DFT results

Compound & Symmetry & System & Method & Remark & net magnetization [μB per atom] \\
\hline
Mn5Al2 & R-3m & - & DFT (PBEsol) & doubtful & 0.04 \\
tetragonal Ni$_2$VSi$_2$ & I4/mmm & on the lattice of TaNi2Si2 & TPSS & - & 0.21 \\
tetragonal In$_2$CoSc$_3$ & P4/mmm & - & BLYP & doubtful: the run may have ended in a false, metastable or unconverged electronic or spin state & 0.11 \\
SrCe3Hg4 & Im-3m & - & DFT (PBEsol) & - & 0.43 \\
Ba2CuAuO4 & P4/mmm & -3% biaxial strain in the (100) plane & PBEsol+D3(BJ) & - & 0.00 \\
cubic InVF$_3$ & Pm$\bar{3}$m & - & rMS-RPBEl & - & 0.00 \\
orthorhombic Ni$_3$Rh$_2$ & Immm & -1.5% biaxial strain in the (100) plane & HSE06 hybrid DFT & - & 1.01 \\
rhombohedral NiAlF$_6$ & R$\bar{3}$ & - & LAK & - & 0.38 \\